First-principles data

YCo [Cmcm], -1% uniaxial strain along [100] by r²SCAN → volume 20.0 Å³/atom
hexagonal GaNiZr₄N₂ [#187] by GGA-PBEsol → volume 15.1 Å³/atom